DFT results

We ran r²SCAN and r²SCAN+rVV10 on vacancy-ordered double perovskite Cs2SnBr6 [Fm-3m] and found that its high-frequency dielectric constant is 3.38, its ionic dielectric constant ε_ion is 2.29, its index of refraction (n) is 1.84, its optical birefringence is 0.000, its sub-bandgap reflectance is 0.087 and its high-frequency polarizability α∞ is 33.1 Å³ per formula unit.
We ran r²SCAN + spin-orbit coupling on n-type carriers in orthorhombic lithium triniobate (LiNb3O8) [No. 63] and found that its peak thermoelectric power factor per relaxation time at 300 K is 9.7 ×10¹⁰ W/(m K² s), its peak thermoelectric power factor per relaxation time at 600 K is 21 ×10¹⁰ W/(m K² s) and its peak thermoelectric power factor per relaxation time at 900 K is 28 ×10¹⁰ W/(m K² s).
When holes in Cd2SeS [P3m1] is calculated with r²SCAN + spin-orbit coupling, the (S²σ/τ)_max at T = 300 K subject to abs(S) ≥ 100 μV/K is 5.3 ×10¹⁰ W/(m K² s) and the (S²σ/τ)_max at T = 600 K subject to abs(S) ≥ 100 μV/K is 18 ×10¹⁰ W/(m K² s).
When tetragonal germanium disulfide (GeS2) [No. 137] (at T = 300 K) is calculated with r²SCAN+rVV10, the median group speed of heat-carrying modes in the direction of poorest heat conduction is 1.5 km/s and the median heat-carrier lifetime in the least thermally conductive direction is 34 ps.
When electrons in BaYZn3GaO7 [P63mc] is calculated with HSE06 + spin-orbit coupling, the S (300 K, doping 1e+18 cm⁻³) is -356 μV K⁻¹, the S (300 K, doping 1e+19 cm⁻³) is -171 μV K⁻¹ and the S (300 K, doping 1e+20 cm⁻³) is -47 μV K⁻¹.
We ran DFT (r2SCAN) on hexagonal chromium disilicide and found that its k²_max (thickness-shear mode) is 0.0 %, its maximum effective transverse piezoelectric coefficient e31,f is 0.26 C/m2 and its (e31,f²/ε)_max is 0.1 GPa.
When tetragonal HfBa2Se2S2 [No. 139] (at T = 300 K) is calculated with r²SCAN+rVV10, the phonon frequency at which cumulative κ_lat reaches 50% of the total is 49 cm-1 and the phonon frequency at which cumulative κ_lat reaches 90% of the total is 153 cm-1.
When BaAsF [Cmcm] is calculated with r²SCAN+rVV10, the E_f is -2.63 eV/atom.